β-silicon nitride, interstitial Br diffusion, q = -1 by hybrid DFT (HSE06) (remark: this method missed its lab check) → migration barrier along [0 0 1] 0.02 eV
Li2Ca (space group Fd-3m), (110) surface, ending in Li over LiCa by DFT (r2SCAN) → work function φ 2.91 eV
(110)-oriented TiTaO4 surface (space group I4_1md, #109), terminated by 2 O over TiTa by r2SCAN+U → local moment on the titanium atoms nearest the surface 0.66 μ_B
Cu2GeS3 (space group Imm2), interstitial Ge by r2SCAN with HSE06 band edges (remark: further charges may be stable) → zero-phonon line for electron capture in charge state +2 0.39 eV, E_rel (e⁻ capture at q = +2) 0.21 eV, mean energy of the phonons coupled to electron capture by a center of charge +2 24 meV, lower bound to the Huang-Rhys S factor for electron capture at a centre in charge state +2 8.7, classical activation energy for non-radiative electron capture by a centre of charge +2 0.04 eV
(100)-oriented Ni2SnP surface (space group Pnma, #62), terminated by Sn over Ni by DFT (r2SCAN) → Sn surface-atom displacement along the outward normal, referenced to the slab center -0.04 Å
AlNb0.25Ta0.75O4 (space group C2/m, #12), chemically disordered alloy by hybrid DFT (HSE06) → band gap from the valence band maximum to the conduction band edge near k = (0.45, 0, 0.31) 5.47 eV, band gap from the valence band maximum to the conduction band edge near k = (0.83, 0, −0.17) 5.55 eV
C20H20N2O8Zn (space group P-1) by r2SCAN+rVV10 → monolayer thickness t (top to bottom atomic plane) 5.32 Å, interlayer d-spacing of the bulk 4.21 Å, nearest atom-pair distance across the interlayer gap 1.93 Å
calcium scandate (space group Cmcm, #63), Ca_Sc center by r2SCAN with HSE06 band edges (remark: further charges may be stable) → zero-phonon line for electron capture in charge state 0 3.63 eV, E_rel (e⁻ capture at q = 0) 0.98 eV, mean energy of the phonons coupled to electron capture by a center of charge 0 60 meV, lower bound to the Huang-Rhys S factor for electron capture at a centre in charge state 0 16.4, classical activation energy for non-radiative electron capture by a centre of charge 0 1.78 eV, PL peak position for radiative electron capture by the 0 charge state 2.65 eV
(130)-oriented MgNb2S4 surface (space group Pnnm, #58), terminated by S over S and 2 Nb, from the bulk band edges by DFT (r2SCAN) → conduction band minimum below the vacuum level 4.02 eV
LuYO2(O2) (space group Cm, #8), V_Lu center by r2SCAN with HSE06 band edges (remark: further charges may be stable) → number of unpaired electrons in the -2 charge state 1, number of unpaired electrons in the -3 charge state 0.00
pyrochlore-type lanthanum zirconate, La_Zr center, in the growth regime where the defect forms most readily by r2SCAN with HSE06 band edges → formation energy for EF in the middle of the band gap 0.24 eV
ZrSiO4 (space group I41/amd), La on Zr's site next to a vacancy of O by hybrid DFT (HSE06) → metastable E(+/0) - E_VBM 3.97 eV, metastable E_CBM - E(+/0) 2.48 eV, metastable E(0/-) - E_VBM 3.41 eV, metastable E_CBM - E(0/-) 3.04 eV
aluminum nitride, V_Al–V_N pair by PBE0 → E(3+/2+) - E_VBM 0.77 eV, E(2+/+) - E_VBM 1.56 eV, E(+/0) - E_VBM 2.07 eV, E(0/-) - E_VBM 2.76 eV, E(-/2-) - E_VBM 2.96 eV
FrHg2F7 (space group Cmmm, #65) by r2SCAN+rVV10 → monolayer thickness t (top to bottom atomic plane) 4.76 Å, interlayer d-spacing of the bulk 6.51 Å, nearest atom-pair distance across the interlayer gap 2.54 Å
(11-21)-oriented Y3Ni2In3 surface (space group P-62m, #189), terminated by half a layer of In over 2 Ni by DFT (r2SCAN) → work function φ 3.56 eV
(10-1)-oriented SrMo3O6(PO4)2 surface (space group P2_1/m, #11), terminated by O over MoO3 by r2SCAN+U → surface formation energy 0.68 J/m2
cubic scandium oxide, Mg_Sc–H_i pair by DFT (r2SCAN) → metastable E(-/2-) - E_VBM 1.73 eV
(110)-oriented barium bromosilicate surface (space group C2/c, #15), terminated by half a layer of Br over Br and Ba, from the bulk band edges by r2SCAN+rVV10 → E_vac − E_VBM 6.17 eV
(01-1)-oriented Ca2Fe3O8 surface (space group P-1, #2), terminated by O over O and Ca by r2SCAN+U → tensile surface stress τ averaged over in-plane directions 1.2 N/m
zinc gallate (space group Imma, #74), V_O center, 8h position, fractional coordinates 0, 0.01, 0.24 by r2SCAN with HSE06 band edges (remark: further charges may be stable) → emission FWHM at 300 K for hole capture in charge state +1 0.61 eV
UZr2Se6 (space group P-31m) by hybrid DFT (HSE06) → computed band gap of the monolayer 1.80 eV
gallium nitride, Ga-vacancy-assisted migration of Ga-site Zn, q = -4 by hybrid DFT (HSE06) (remark: The guest and the vacancy have formal charges of one sign, so they may repel, and be kept together only by the definition; this method missed its lab check) → (0 0 1) in-plane migration barrier 2.29 eV
HfVS4 (space group C2/m, #12) by r2SCAN+rVV10 → nearest atom-pair distance across the interlayer gap 3.48 Å
CrO (space group Cccm), (110) surface, ending in half a plane of Cr over CrO2 by r2SCAN+U → surface formation energy 1.02 J/m2